Simulation summary

crystal & space group & functional & result \\
\hline
Sr2AgAu4Ge3 & P-4m2 & DFT-r2SCAN & Vzz(Sr) 0.81 ×10²¹ V/m²; quadrupole asymmetry parameter for strontium 0.88; abs(CQ) for Sr 5.99 MHz; highest NQR transition frequency for Sr 0.933 MHz; Vzz(Ag) 6.31 ×10²¹ V/m²; quadrupole asymmetry parameter for silver 0.00 \\
InBr3 & C2/m & r2SCAN+rVV10 & indium 5s occupation number per atom 0.9; barycentre of the filled part of the In 5s band referenced to the valence band edge Ev -5.43 eV; indium 5p occupation number per atom 1.5; bromine 4p occupation number per atom 5.3; barycentre of the filled part of the Br 4p band referenced to the valence band edge Ev -1.37 eV \\
CrCoP2 & P21/m & DFT-r2SCAN & magnetic moment per atom 0.0 μB per atom \\
Sc3P2Te & P-3m1 & DFT-r2SCAN & bulk modulus B0 90 GPa \\